DFT results

## Al substituting for Hf at the (101) twin boundary in monoclinic HfO2, substituting on the most open Hf site, charge -1, one solute atom per 0.82 nm²
r²SCAN results
remark: not checked against measurements; no finite-size charge correction
E_seg relative to a substitutional site in bulk HfO₂ (negative if bound): -0.44 eV